r2SCAN with HSE06 band edges gives Na_Sr in SrNiF6 (strontium nickel fluoride) (R-3m, rhombohedral) (growth conditions giving the lowest defect formation energy) (remark: further charges may be stable) a formation energy with Fermi level at valence band top (charge 0) of 2.36 eV and a formation energy with Fermi level at valence band top (charge -1) of 3.60 eV.